DFT results

Compound	Symmetry	Theory	Result
ω-Ti	-	r2SCAN	DOS within ~0.2 eV of EF 0.780 states/eV per atom; average vF 2.514 10⁵ m/s
layered LiCoO2	R-3m	BLYP	conduction-band effective mass 1.52 m_e
BaCa4Si3	P4/mmm	PBE	elastic stiffness c33 76.92 GPa; elastic stiffness c44 24.22 GPa; Poisson's ratio (Voigt–Reuss–Hill average) 0.231; vL (polycrystal) 5.133 km/s; shear sound speed (polycrystalline) 3.037 km/s; Debye temperature from elastic constants 321.6 K
tin germanide (SnGe7)	No. 25	PBEsol	cell length a 4.087 Å; lattice parameter b 8.195 Å; lattice parameter c 5.789 Å; crystallographic density Dx 5.371 g/cm3; mean distance to the closest neighbouring atom 2.480 Å